Simulation summary

| Formula | Symmetry | Case | Method | Remark | Result |
|---|---|---|---|---|---|
| Ta2CTe2 | - | freestanding sheet | LDA (VWN) | - | DOS within ~0.2 eV of EF 0.207 states/eV per atom |
| Mg5S4Se | I4/mmm | - | DFT (LDA) | doubtful | electron effective mass 0.32 m_e |